First-principles data

r²SCAN run on ZrSnS2Se2 in Pm, sheet, 2 layers finished: work function = 6.15 eV
BLYP run on TiSnS₂Se₂ in No. 6 finished: calculated band gap = 0.00 eV
TPSS run on GeSnO4 in Cmmm, (010) surface, 13.3 Å film (remark: doubtful: it includes the strain energy of another functional's geometry) finished: surface energy = 1.01 J/m2
LDA run on RuPd₂NiGe₂ in No. 115, (001) surface, film thickness 12.8 Å (remark: doubtful: it includes the strain energy of another functional's geometry) finished: surface energy = 1.51 J/m2
r²SCAN run on SiGe₃ in No. 156, (112̄0) surface, d_slab = 8.0 Å, hydrogen termination finished: electron affinity = 3.24 eV
GGA-PBE run on ScZnInO4 in R3m, neutral Sc vacancy, 28-atom cell, from the pure elements (remark: doubtful: it includes the strain energy of another functional's geometry) finished: formation energy = 12.03 eV
r²SCAN+rVV10 run on Mo2S2SeTe in P3m1, neutral Te vacancy, 24-atom cell, from the pure elements (remark: doubtful: it includes the strain energy of another functional's geometry) finished: formation energy = 1.54 eV
EAM (force field) run on TiMo in No. 65, (010) surface, film thickness 18.4 Å finished: surface energy = 1.76 J/m2
r²SCAN run on spinel CdGa₂O₄, neutral Cd vacancy, 28-site supercell, all Δμ = 0 relative to the elemental phases finished: formation energy = 5.76 eV
GGA-PBE run on CdSb₂ in No. 33, (100) surface, film thickness 22.7 Å finished: electron affinity = 3.73 eV
r²SCAN run on LiBaGaP₂ in No. 119 finished: hole mass (harmonic mean over directions) = 0.316 m_e
SevenNet-0 (machine-learned potential) run on HfNb₂Zr₃Zn₆ in No. 35 finished: bulk modulus = 75 GPa
AM05 run on Fe₂Co₆PdPtNi₆ in No. 107 (remark: doubtful: it includes the strain energy of another functional's geometry) finished: formation energy = 0.01 eV/atom
MACE-MPA-0+D3(BJ) (machine-learned potential) run on CdGeI₄ in No. 6 finished: volume = 35.4 Å³/atom
LDA run on Ti₂SeS₂Te in No. 156 finished: formation energy = -1.13 eV/atom
r²SCAN run on CdHgSe2 in P3m1, (11-20) surface, 4.4 Å film finished: electron affinity = 3.94 eV